DFT results

Crystal	Space group	Case	Method	Result
NbCrN	P4/nmm	+3% shear strain between [100] and [001]	DFT-r2SCAN	DOS within ~0.2 eV of EF 0.366 states/eV per atom; E_strained − E_unstrained 4.120 meV/atom; shear stress component 3.941 GPa
AgCu	P-6m2	-	optB88-vdW	DOS within ~0.2 eV of EF 0.302 states/eV per atom; mean Fermi speed 11.67 10⁵ m/s; free-carrier plasma energy averaged over all directions 8.720 eV; in-plane Drude plasma frequency 8.726 eV; c-axis unscreened plasma energy 8.710 eV; direction-averaged ρλ 7.926 10⁻¹⁶ Ω m²